MoPt3Cu2 (P4/mmm), (101) slab, 5.3-Å-thick slab by optB88-vdW -> density of states N(E) averaged over approximately EF ± 0.2 eV 0.739 states/eV per atom
NaLiTe (P4/nmm), (100) slab, 9.0-Å-thick slab by r2SCAN -> ionization potential 4.7 eV
ordered Mg0.5Cd0.5S (R3m), (11-20) slab, 8.1-Å-thick slab by r2SCAN+D3(BJ)-ATM -> electron affinity (EA) 3.6 eV
Ca3RhGa3Ge2 (P-62m) by PET-OMAD-S (machine-learned potential) -> average volume per atom 20 Å3/atom